Computed values

* RuCuSn in P4/nmm, no. 129: PET-MAD-S 1.6 (machine-learned potential) mean atomic volume 15.4 A^3/atom
* BaCaAs2 in P-6m2, no. 187, ε_[1-100] = +2%, uniaxial: DFT-LDA mean atomic volume 29.6 A^3/atom